Computed values

Q: What does RPBE//r²SCAN+rVV10 give for the etch step (*O)3Si(OH) + HF(g) + HF(g) → (*O)2SiF(OH) + *OH + HF(g) (HF breaking the Si-O back bond, with a second HF as the proton's relay) on amorphous SiO₂ with an OH coverage of 4.1 nm⁻² (one Si at the site coordinated before the step to O at 1.59, 1.61, 1.64 and 1.65 Å, 1.45 nm² simulation cell) (remark: not checked against measurements; one patch of a glass that a learned potential made; one site of one small amorphous model; the surface is metastable, as it has a lower form)?
A: The co-adsorption energy of both molecules before reaction (negative if bound) is -0.76 eV, the reaction energy (from the separated reactants to the separated products) is 0.32 eV, the reaction energy (from the separated reactants to the separated products, at the best site found) is -1.25 eV and the reaction energy (from the separated reactants to the adsorbed products, before desorption) is 0.24 eV.

Task: estimate the rev-vdW-DF2//r²SCAN+rVV10 result for the etch step (*Si)2(*SiH)SiF + HF(g) + H2O(g) → (*Si)(*SiH)SiF2 + *SiH + H2O(g) (HF breaking the Si-Si back bond, with H2O as the proton's relay; biaxially strained by -2%) on Si(100)-(2×1), with one H on each dimer atom (1.14 nm² cell) (remark: not checked against measurements).
Answer: co-adsorption energy of both molecules before reaction (negative if bound) -0.82 eV, reaction energy (from the separated reactants to the separated products) -0.67 eV, reaction energy (from the separated reactants to the adsorbed products, before desorption) -0.93 eV and desorption energy of the gaseous product 0.27 eV

Task: estimate the HSE06-D3(BJ)//r²SCAN+rVV10 with a ωB97M-V cluster correction result for the etch step (*N)3Si(NH2) + HF(g) + HF(g) → (*N)2SiF(NH2) + *NH + HF(g) (HF breaking the Si-N back bond, with a second HF as the proton's relay) on β-Si₃N₄(10-10) surface with 4.5 NH₂ groups and 4.5 NH groups per nm² (A_cell = 1.32 nm²) (remark: not checked against measurements; a lower adsorbed state, with the proton already passed, may exist; a proton is already shared or passed in the adsorbed state).
Answer: co-adsorption energy of both molecules before reaction (negative if bound) -1.75 eV